Computed values

[DFT (PBE)] Na6AuCuO4 (space group Cmmm): energy of formation = -1.11 eV/atom
[WC] FeB-type TiSi (space group Pnma) (remark: doubtful: it includes the strain energy of another functional's geometry): energy of formation = -0.84 eV/atom; vs measured: formation enthalpy -39.2 kcal/mol (298 K)
[r²SCAN+rVV10] TiVO₄ (space group P2₁, #4) (remark: doubtful: it includes the strain energy of another functional's geometry): energy of formation = -3.03 eV/atom
[DFT (PBEsol)] CuNiSeTe (space group R3m, #160): energy of formation = -0.11 eV/atom